First-principles data

With the bands' velocities (r2SCAN, with PBEsol's spin-orbit correction), we obtain for Hf₂Ge (space group I4/mcm) a plasma energy ħω_p calculated with r2SCAN, including any SOC shift of 3.74 eV.
Calculations on La4GeTe3 (space group Cmmm) with the bands' velocities (r2SCAN, with PBEsol's spin-orbit correction) yield a plasma energy ħω_p calculated with r2SCAN, including any SOC shift of 3.07 eV.
Calculations on Sn₂MgSb₂ (space group Cmc2₁) with the bands' velocities (r2SCAN, with PBEsol's spin-orbit correction) yield a plasma energy ħω_p calculated with r2SCAN, including any SOC shift of 1.81 eV.
Calculations on Au₅Pd₄ (space group I4/mmm) with the bands' velocities (r2SCAN, with PBEsol's spin-orbit correction) yield a plasma energy ħω_p calculated with r2SCAN, including any SOC shift of 5.98 eV.
With the bands' velocities (r2SCAN, with PBEsol's spin-orbit correction), we obtain for SnAuBa (space group Imm2) a plasma energy ħω_p calculated with r2SCAN, including any SOC shift of 2.10 eV.
With the bands' velocities (r2SCAN, with PBEsol's spin-orbit correction), we obtain for Nb₄TaC₅ (space group Immm) a plasma energy ħω_p calculated with r2SCAN, including any SOC shift of 7.40 eV.
With the bands' velocities (r2SCAN, with PBEsol's spin-orbit correction), we obtain for Th2Cu2Sn (space group P4/mbm) (spin-orbit: if heavy) a plasma energy ħω_p calculated with r2SCAN, including any SOC shift of 3.23 eV.
With the bands' velocities (r2SCAN, with PBEsol's spin-orbit correction), we obtain for Sc5TeSe5 (space group C2/m) a plasma energy ħω_p calculated with r2SCAN, including any SOC shift of 3.48 eV.
Calculations on Hf₄C₂N (space group C2/m) with the bands' velocities (r2SCAN, with PBEsol's spin-orbit correction) yield a plasma energy ħω_p calculated with r2SCAN, including any SOC shift of 3.33 eV.
Calculations on Pd₂Ta (space group Immm) with the bands' velocities (r2SCAN, with PBEsol's spin-orbit correction) yield a plasma energy ħω_p calculated with r2SCAN, including any SOC shift of 5.44 eV.
Calculations on AcPtAl3 (space group I4mm) with the bands' velocities (r2SCAN, with PBEsol's spin-orbit correction) yield a plasma energy ħω_p calculated with r2SCAN, including any SOC shift of 4.36 eV.
With the bands' velocities (r2SCAN, with PBEsol's spin-orbit correction), we obtain for Hf₃YN₄ (space group Cmmm) (spin-orbit: if heavy) a plasma energy ħω_p calculated with r2SCAN, including any SOC shift of 7.19 eV.
Calculations on CdHf (space group P4/nmm) with the bands' velocities (r2SCAN, with PBEsol's spin-orbit correction) yield a plasma energy ħω_p calculated with r2SCAN, including any SOC shift of 4.56 eV.
Calculations on HgPt₇Ca₂P₃ (space group I-4m2) with the bands' velocities (r2SCAN, with PBEsol's spin-orbit correction) yield a plasma energy ħω_p calculated with r2SCAN, including any SOC shift of 2.32 eV.
With the bands' velocities (r2SCAN, with PBEsol's spin-orbit correction), we obtain for PtSi₂ (space group Pnnm) a plasma energy ħω_p calculated with r2SCAN, including any SOC shift of 3.80 eV.
With the bands' velocities (r2SCAN, with PBEsol's spin-orbit correction), we obtain for La5SnTe4 (space group I4/m) a plasma energy ħω_p calculated with r2SCAN, including any SOC shift of 3.71 eV.